| crystal | space group | system | functional | remark | result |
|---|---|---|---|---|---|
| Ge2Ta | #180 | (0001)-oriented surface, 4.5 Å film | PET-OMat-S (machine-learned potential) | - | γ_surf 1.46 J m-2 |
| S3SeW2 | #31 | isolated sheet, 2 layers | HSE06 | doubtful | ionisation energy 5.95 eV |
| CoNiSi4 | #166 | (10-10)-oriented surface, 6.5 Å film | LDA | doubtful: it includes the strain energy of another functional's geometry | γ_surf 2.16 J m-2 |
| B11 ZrAg | P4/nmm | (100) surface, 8.6 Å film | LDA | - | workfunction 3.75 eV |